Calculated properties

H-terminated Si(111) with one H per top-layer Si atom, etch step (*Si)SiBr3 + HF(g) + H2O(g) → *SiH + H2O(g) + SiBr3F(g) (HF breaking the last Si-Si back bond, with H2O as the proton's relay), 1.15 nm² cell / RPBE//r²SCAN+rVV10 (remark: r2SCAN+rVV10 missed its lab check on barriers; a higher saddle may lie on the way; the saddle covers only a later part of the step) / activation barrier (from the adsorbed state) 2.07 eV / transition-state energy (relative to the separated reactants) 1.77 eV